Simulation summary

Formula  Method  Remark  Result
1L-PtSeTe/1L-WSeTe  r2SCAN+rVV10 with HSE06 band edges  this method failed a lab check: barrier for holes  hole barrier from WSeTe into PtSeTe 0.0718 eV
1L-LaOBr/1L-arsenene  r2SCAN+rVV10 with HSE06 band edges  this method failed a lab check: barrier for holes  hole barrier from arsenene into LaOBr 2.26 eV
1L-PtSe2/1L-WSeTe  r2SCAN+rVV10 with HSE06 band edges  this method failed a lab check: barrier for holes  hole barrier from WSeTe into PtSe2 1.03 eV
1L-PtSSe/1L-ZrS2  r2SCAN+rVV10 with HSE06 band edges  this method failed a lab check: barrier for holes  hole barrier from ZrS2 into PtSSe -0.903 eV
1L-Mo0.75W0.25Se2/1L-WSSe  r2SCAN+rVV10 with HSE06 band edges  this method failed a lab check: barrier for holes  hole barrier from WSSe into Mo0.75W0.25Se2 0.285 eV
1L-GaGeTe/1L-MoSeS  r2SCAN+rVV10 with HSE06 band edges  this method failed a lab check: barrier for holes  hole barrier from MoSeS into GaGeTe -0.893 eV
1L-WTeS/1L-SnSe2  r2SCAN+rVV10 with HSE06 band edges  this method failed a lab check: barrier for holes  hole barrier from SnSe2 into WTeS -0.443 eV
1L-BiOCl/1L-GaTe  r2SCAN+rVV10 with HSE06 band edges  this method failed a lab check: barrier for holes  hole barrier from GaTe into BiOCl 2.56 eV